Sc4Al3N7 (R-3m), (0001) in-plane biaxial strain of -4.5% by HSE06 → theoretical band gap 1.30 eV
SnGe2Se3 (C2/m), pressurized to 1.5 GPa by PBE → unit-cell edge length a 21.09 Å, unit-cell edge length b 4.059 Å, unit-cell parameter c 7.066 Å, mass density 5.831 g/cm3, mean nearest-neighbour (NN) spacing 2.821 Å, distance from germanium to the closest atom in its first coordination shell 2.792 Å
ordered Zr0.5Ti0.5Si (Pmmm) by LDA → lowest ω_opt(Γ) (< 0 if imaginary) 53.86 1/cm
La3Ta2N3O4 (I-4m2), -2.25% uniaxial strain parallel to [110] by PBEsol → V/N 13.8 A^3/atom
Sr2N (R-3m), +0.8% uniaxial strain along [0001] by PBEsol → DOS within ~0.2 eV of EF 0.317 states/eV per atom, Fermi-surface average of vF 4.707 10⁵ m/s, strain energy 0.228 meV atom⁻¹, uniaxial stress σ (positive in tension) 0.349 GPa
ZrGe2SiO8 (Imm2), pressurized to 4 GPa by r²SCAN → V/N 9.7 A^3/atom
Li2TaNbO6 (R-3) by MACE-MPA-0 (machine-learned potential) → V/N 11.0 A^3/atom
ordered ZnS0.6Se0.2Te0.2 (Imm2), (001) in-plane biaxial strain of -1.5% by r²SCAN → effective mass of electrons 0.16 mₑ